Simulation summary

[r²SCAN] HfZrCS (P-3m1), Te substituting for S, 1 in 8: substitutional energy = 2.93 eV
[PET-OMat-S (machine-learned potential)] PtS (P42/mmc), Sn substituting for Pt, 1 in 16: substitutional energy = 0.27 eV
[PBEsol] β-zinc molybdate, Ag_Zn, sublattice concentration 1/4: substitutional energy = 3.45 eV
[PBEsol] NiSnY (P31m, #157), In_Sn, sublattice concentration 1/9: substitutional energy = 0.55 eV
[PBEsol] L21 Co2GaTi, Zr_Ti, sublattice concentration 1/8: substitutional energy = 0.52 eV
[vdW-DF3-opt1] TiZn (P4/mmm, #123), Ta_Ti, sublattice concentration 1/16 (remark: doubtful: it includes the strain energy of another functional's geometry): substitutional energy = 0.38 eV
[r²SCAN] AlCaF6In (P312, #149), Na_Ca, sublattice concentration 1/6: substitutional energy = 4.41 eV
[HSE06] ordered GaSe0.5S0.5, Bi_Se in a sheet, sublattice concentration 1/8: substitutional energy = 2.68 eV
[LDA] GaAl3As3Sb (Amm2), Sn substituting for Al (next to 2 As and 2 Sb), 1 in 12 (remark: doubtful: it includes the strain energy of another functional's geometry): substitutional energy = 1.33 eV
[LDA] Pb3O4 (P42/mbc), Ge substituting for Pb (6-fold site), 1 in 12 (remark: doubtful: it includes the strain energy of another functional's geometry): substitutional energy = -2.29 eV
[r²SCAN] NiAs-type titanium monoselenide, Bi_Ti, sublattice concentration 1/18: substitutional energy = 4.74 eV
[r2SCAN+rVV10] stannite copper zinc germanium selenide (I-42m, #121), Ga_Cu, sublattice concentration 1/8: substitutional energy = 0.81 eV